Simulation summary

Calculations on SrMgCuZn in R3m with PBEsol yield a calculated E<sub>g</sub> of 0.00 eV.
Calculations on Ta<sub>3</sub>WMo<sub>2</sub> in P4/mmm with HSE06 yield a calculated E<sub>g</sub> of 0.00 eV.
Calculations on SbAlO<sub>3</sub> in R3m with HSE06 yield a calculated E<sub>g</sub> of 4.28 eV.
With LAK, we obtain for rhombohedral BaBiO<sub>3</sub> (remark: doubtful: the cell's symmetry or starting geometry may have kept it from a lower structure) a calculated E<sub>g</sub> of 0.50 eV.